DFT results

a-InGaZnO4 at a low density of 5.24 g/cm³, metal with a share of the trapped electrons at an O vacancy (charge 0)
functional: r²SCAN ΔSCF
remark: not checked against measurements; a learned potential made the glass; some sites aren't minima in HSE06; some sites include a lasting rearrangement of the glass
Ga 2p ⟨ΔE_b⟩ over 24 Ga sites (zero at the mean Ga binding energy of the film without defects): -0.33 eV
Ga 2p binding energy minus its mean value in the defect-free film (minimum over 24 Ga sites): -0.69 eV
Ga 2p BE shift vs. the defect-free film's Ga mean (highest of 24 sites occupied by Ga): 0.16 eV
intersite spread in the chemical shift of the Ga 2p photoelectron binding energy (1σ, restricted to the 24 sites where that atom is Ga): 0.25 eV
Zn 2p ⟨ΔE_b⟩ over 15 Zn sites (zero at the mean Zn binding energy of the film without defects): 0.13 eV
Zn 2p binding energy minus its mean value in the defect-free film (minimum over 15 Zn sites): -0.48 eV